Simulation summary

Crystal; Symmetry; Case; Functional; Surface energy [J/m2]
Sr2SiS4; P2_1/m; (010)-oriented surface; r²SCAN; 0.38
Ru2Mn2Cu3CaO12; Pn-3; (110)-oriented surface; r²SCAN; 1.41
Y8As4S3; C2/m; (001)-oriented surface; r2SCAN+rVV10; 0.88
Nb2Si; I4/mcm; (211)-oriented surface; r²SCAN; 2.53